Computed values

According to HSE06 on r2SCAN geometries, Rh_Si at a 60-degree perfect dislocation in cubic Si in Fd-3m (Burgers vector 1/2⟨110⟩, line along ⟨110⟩, glide plane (111), core structure: glide set, with a 5/7 ring and its core atoms paired along the line, one defect per 15.4 Å of line) (remark: the same calculation in r2SCAN missed its lab check) has an Eb to the dislocation (Eb > 0 attractive), EF at midgap, q_core = -1, q_bulk = +1 of 1.33 eV, an Eb to the dislocation (q = 0, Eb > 0 attractive) of 1.29 eV and an Eb to the dislocation (q = -1, Eb > 0 attractive) of 1.64 eV.
According to DFT (r2SCAN), interstitial Cu atom at the Ga-type core of the Frank partial of vacancy character in cubic gallium arsenide GaAs in F-43m (Burgers vector 1/3⟨111⟩, line along ⟨110⟩, fault plane (111), lowest core structure found, one defect per 16.0 Å of line) (remark: this method missed its lab check in Si; includes the potential of a charged line, which depends on the cell) has an Eb to the dislocation (q = +1, Eb > 0 attractive) of 0.72 eV.
According to DFT (r2SCAN), Si-site Al at the Si-core Frank partial dislocation of vacancy character in hexagonal SiC in P63mc (4H polytype, Burgers vector 1/4[0001], line along ⟨11-20⟩, fault plane (0001), lowest core structure found, one defect per 12.3 Å of line) (remark: this method missed its lab check in Si; the clean core has a lower form, which was corrected for) has an Eb to the dislocation (Eb > 0 attractive), EF at midgap, q_core = 0, q_bulk = -1 of 0.65 eV and an Eb to the dislocation (q = -1, Eb > 0 attractive) of 0.66 eV.
At the DFT (r2SCAN) level, a vacancy on the In sublattice at the P core of the perfect 60° dislocation in cubic indium phosphide InP in F-43m (Burgers vector 1/2⟨110⟩, line along ⟨110⟩, glide plane (111), core structure: glide set, with a 5/7 ring and a single period, one defect per 16.7 Å of line) (remark: this method missed its lab check in Si; the core shifts or is rebuilt, so it depends on the defects' spacing; includes the potential of a charged line, which depends on the cell; a neighbour fills the vacancy at the core or in the bulk) shows a defect–dislocation binding energy at EF = EV + 0.53 eV, positive for attraction of 1.87 eV and a defect–dislocation binding energy at EF = EV + 0.89 eV, positive for attraction of 1.84 eV.